Simulation summary

Within OFR2, Bi2FeScO6 [P4/mmm] (remark: doubtful) is found to have a density of states within about 0.2 eV of the Fermi level of 0.490 states/eV per atom and a largest spin moment on one atom of 1.757 μB.

InScGe2O7 [C2/m, No. 12] was studied in revPBE0, where its onset of strong absorption (10 per μm) equals 6.505 eV, its reflectance at 589 nm equals 8.536 %, its refractive index at 589 nm equals 1.825, its extinction coefficient at 589 nm equals 0.000, its refractive index at 193 nm equals 2.230 and its extinction coefficient at 193 nm equals 0.129.